DFT results

| Formula | Space group | Case | Method | Remark | Result |
|---|---|---|---|---|---|
| Au4Ag7Sb | C2/m | (100) surface, 13.0 Å film | r²SCAN | - | specific surface energy 1.0 J m-2 |
| triclinic Pt2GeSi2 | P-1 | neutral platinum-site vacancy (9-fold site), 30-atom supercell | HSE06 | - | density of states N(E) averaged over approximately EF ± 0.4 eV 0.276 states/eV per atom |
| cubic manganese diantimonide (MnSb2) | Pa-3 | - | SevenNet-0 (machine-learned potential) | without LO-TO splitting | highest optical phonon frequency at Γ 203 cm⁻¹ |
| hexagonal Ti4AuInC2 | P-6m2 | (11-20) surface plane, 6.1 Å thick film | r²SCAN | - | electron work function 3.5 eV |
| trigonal Ru2RhAl3 | P-3m1 | - | PBEsol | - | heat of formation -0.8 eV/atom |
| Ta3Nb5C6Si2 | P3m1 | - | PBEsol | doubtful | density of states N(E) averaged over approximately EF ± 0.4 eV 0.405 states/eV per atom |
| Cu2HgSiS4 | Pmn21 | C substituting for S (site 3 of 3), 12.5% C | HSE06 | - | computed maximum bandgap in the neighbourhood of the Fermi energy 0.936 eV; computed ε(lowest unoccupied) − ε(highest occupied) 0.936 eV |
| tetragonal Ti3Ge2 | P4/mbm | (1 0 0) surface plane, 10.1 Å thick film | r²SCAN | - | electron work function 3.9 eV |